With r2SCAN+rVV10 with HSE06 band edges, we obtain for interstitial K in trigonal Te in P3121 (remark: a lower state may be missing; this method missed its lab check) a highest thermodynamically stable charge state of 1 e and a minimum stable charge q_min of 0.00 e.

Calculations on a Si-on-As substitution in cubic InAl3As4 in P-43m (alloy with an ordered atomic arrangement) with HSE (remark: a further charge may be stable; not checked against measurements) yield a highest thermodynamically stable charge state of 0.00 e and a minimum stable charge q_min of -1 e.

With r2SCAN+rVV10 with HSE06 band edges, we obtain for an Ag-on-Sb substitution in rhombohedral antimony telluride in R-3m (remark: a further charge may be stable; this method missed its lab check) a highest thermodynamically stable charge state of 0.00 e and a minimum stable charge q_min of -2 e.

With HSE, we obtain for a Sr-on-Al substitution in cubic Ga7AlAs8 in F-43m (alloy with an ordered atomic arrangement) (remark: a further charge may be stable; not checked against measurements) a highest thermodynamically stable charge state of 0.00 e and a minimum stable charge q_min of -1 e.

With DD-RSH-CAM, we obtain for an Ir-on-Sn substitution in inverse spinel zinc orthostannate in P4_122 a highest thermodynamically stable charge state of 2 e and a minimum stable charge q_min of -1 e.

Calculations on a Mn-on-Sr substitution in Aurivillius-phase strontium bismuth tantalate in Cmc2_1 with r2SCAN with HSE06 band edges (remark: the carriers may be the host's own; a charge may not be stable; a further charge may be stable; this method missed its lab check) yield a highest thermodynamically stable charge state of 4 e.

With DD-RSH-CAM, we obtain for a Na-on-Zn substitution in orthorhombic MgZnO2 in Pmc2_1 (alloy with an ordered atomic arrangement) (remark: a further charge may be stable; this method missed its lab check) a highest thermodynamically stable charge state of 1 e and a minimum stable charge q_min of -1 e.

Calculations on a Sc-on-Zn substitution in zinc-blende ZnSe with HSE (remark: a further charge may be stable; this method missed its lab check) yield a highest thermodynamically stable charge state of 1 e and a minimum stable charge q_min of 0.00 e.

With DD-RSH-CAM, we obtain for interstitial Pt in wurtzite BeO in P63mc (remark: a further charge may be stable; a lower state may be missing; this method missed its lab check) a highest thermodynamically stable charge state of 4 e and a minimum stable charge q_min of -4 e.

Calculations on a Rh-on-Cd substitution in zinc-blende cadmium sulfide in F-43m with DD-RSH-CAM (remark: a charge may not be stable) yield a highest thermodynamically stable charge state of 2 e.

Calculations on an interstitial Mg atom in stibnite antimony trisulfide in Pnma with DD-RSH-CAM (remark: a further charge may be stable; a lower state may be missing; this method missed its lab check) yield a highest thermodynamically stable charge state of 2 e and a minimum stable charge q_min of 0.00 e.

With r2SCAN with HSE06 band edges, we obtain for a Be-on-Ga substitution in zinc-blende gallium phosphide (remark: this method missed its lab check) a highest thermodynamically stable charge state of 0.00 e and a minimum stable charge q_min of -1 e.

Calculations on interstitial Ni in InAlP2 in P-4m2 with HSE (remark: a lower state may be missing; a further charge may be stable; this method missed its lab check) yield a highest thermodynamically stable charge state of 1 e and a minimum stable charge q_min of 0.00 e.

With HSE, we obtain for a Ta-on-Ga substitution in luzonite Ga3AlAs4 in P-43m (alloy with an ordered atomic arrangement) (remark: a charge may not be stable) a highest thermodynamically stable charge state of 2 e.

Calculations on an Er-on-Mg substitution in tetragonal magnesium fluoride with r2SCAN with HSE06 band edges (remark: a further charge may be stable; this method missed its lab check) yield a highest thermodynamically stable charge state of 1 e and a minimum stable charge q_min of 0.00 e.

Calculations on Mo on Al's site in Al8SbAs7 in F-43m (an ordered alloy, on the 16e site with 3 As + 1 Sb neighbours at a mean 2.49 Å) with DD-RSH-CAM yield a highest thermodynamically stable charge state of 1 e and a minimum stable charge q_min of -1 e.

Calculations on an Au-on-Pb substitution in tetragonal perovskite lead titanate with HSE yield a highest thermodynamically stable charge state of 1 e and a minimum stable charge q_min of -1 e.

With HSE, we obtain for a Mn-on-Ba substitution in rhombohedral barium titanate in R3m (remark: this method missed its lab check) a highest thermodynamically stable charge state of 5 e and a minimum stable charge q_min of -1 e.

Calculations on a Mo-on-Zr substitution in zircon-type ZrSiO4 with r2SCAN with HSE06 band edges (remark: a further charge may be stable) yield a highest thermodynamically stable charge state of 2 e and a minimum stable charge q_min of -1 e.

With DD-RSH-CAM, we obtain for an interstitial Pd atom in triclinic Ge4SeS3 in P-1 (alloy with an ordered atomic arrangement) (remark: a lower state may be missing; a further charge may be stable; a charge may not be stable; this method missed its lab check) a highest thermodynamically stable charge state of 2 e.

With HSE, we obtain for Y on Mg's site in Mg3CdTe4 in P-43m (an ordered alloy) (remark: the carriers may be the host's own; this method missed its lab check) a highest thermodynamically stable charge state of 1 e.

With HSE, we obtain for Cd on Al's site in zinc-blende AlP in F-43m (remark: a further charge may be stable; not checked against measurements) a highest thermodynamically stable charge state of 0.00 e and a minimum stable charge q_min of -1 e.

Calculations on a Sb-on-Ge substitution in triclinic Ge4Se3S in P-1 (at the 2i position of the ordered alloy, a site surrounded by 1 S and 2 Se atoms at 2.53 Å on average) with DD-RSH-CAM (remark: this method missed its lab check) yield a highest thermodynamically stable charge state of 1 e and a minimum stable charge q_min of -1 e.

With r2SCAN+rVV10 with HSE06 band edges, we obtain for a Bi-on-Hf substitution in 1T-hafnium disulfide in P-3m1 (remark: a further charge may be stable; this method missed its lab check) a highest thermodynamically stable charge state of 0.00 e and a minimum stable charge q_min of -1 e.